Compound  Symmetry  Case  Method  Remark  Result
copper  Fm3̄m  uniaxial deformation normal to the (110) planes, Poisson effect suppressed  r²SCAN  past the first instability in r2SCAN  stiffness of the softest long-wavelength acoustic wave (at 15% tensile strain) -2.7 GPa; stiffness of the softest long-wavelength acoustic wave (at 18% tensile strain) -5.3 GPa; stiffness of the softest long-wavelength acoustic wave (at 27% tensile strain) -6.8 GPa
GaN  P63mc  wurtzite structure, under a constant hydrostatic tension of 2 GPa, in tension along [2-1-10], other stresses relaxed, stress and strain counted from the hydrostatic state  r²SCAN  -  stiffness of the softest long-wavelength acoustic wave (at 22.5% tensile strain) 19.2 GPa
moly disilicide  I4/mmm  C11b, (110) biaxial tension, in-plane ε_1 = ε_2, out-of-plane σ_3 = 0  r²SCAN  -  stiffness of the softest long-wavelength acoustic wave (at 8% biaxial strain) 104.4 GPa
nickel monoaluminide  Pm3̄m  under uniaxial tension along [110], all other stress components relaxed  r²SCAN  past the first instability in r2SCAN  stiffness of the softest long-wavelength acoustic wave (at 10% tensile strain) 5.7 GPa; stiffness of the softest long-wavelength acoustic wave (at 12.5% tensile strain) -1.0 GPa; stiffness of the softest long-wavelength acoustic wave (at 20% tensile strain) -13.3 GPa
tantalum(III) nitride  P6̄m2  WC-type, (0001)[11̄00] shear under a constant hydrostatic pressure of 8 GPa, other stress components relaxed, stress and strain relative to the hydrostatic state  r²SCAN  -  stiffness of the softest long-wavelength acoustic wave (at 14% shear strain) 72.8 GPa
cobalt disilicide  Fm3̄m  fluorite structure, (001)[110] shear, other stress components relaxed  r²SCAN  -  stiffness of the softest long-wavelength acoustic wave (at 10.5% shear strain) 16.5 GPa
cobalt metal  P6₃/mmc  uniaxial tension along [21̄1̄0] superimposed on a constant hydrostatic pressure of 8 GPa, other stress components relaxed, stress and strain relative to the hydrostatic state  PBEsol  -  stiffness of the softest long-wavelength acoustic wave (at 7.5% tensile strain) 23.7 GPa
titanium(III) nitride  Fm3̄m  constant hydrostatic P = −2 GPa, tension ∥ [100], other σ_ij relaxed, σ and ε referenced to the state under P alone  r²SCAN  past the first instability in r2SCAN  stiffness of the softest long-wavelength acoustic wave (at 10% tensile strain) 76.9 GPa; stiffness of the softest long-wavelength acoustic wave (at 12.5% tensile strain) 31.1 GPa
titanium disilicide  Fddd  C54-type structure, setting with b < a < c, sheared along [011̄] on the (011) plane, remaining stresses relaxed to zero  r²SCAN  past the first instability in r2SCAN  stiffness of the softest long-wavelength acoustic wave (at 21% shear strain) 29.7 GPa
ruthenium monoaluminide  Pm3̄m  (110)[001] shear at a constant hydrostatic pressure of 8 GPa, other stress components relaxed, stress and strain relative to the hydrostatic state  r²SCAN  run without spin, though a magnetic state lies lower at the highest stress; past the first instability in r2SCAN  stiffness of the softest long-wavelength acoustic wave (at 21% shear strain) 18.9 GPa
lithium metatantalate  R3c  structure type LiNbO₃, uniaxial strain ⊥ (0001), laterally clamped  r²SCAN  past the first instability in r2SCAN  stiffness of the softest long-wavelength acoustic wave (at 12% tensile strain) -9.0 GPa; stiffness of the softest long-wavelength acoustic wave (at 16.8% tensile strain) -43.7 GPa
Ir  Fm-3m  in compression along [110], other stresses relaxed  r²SCAN  past the first instability in r2SCAN  stiffness of the softest long-wavelength acoustic wave (at 12% compressive strain) 88.1 GPa; stiffness of the softest long-wavelength acoustic wave (at 17.4% compressive strain) -184.3 GPa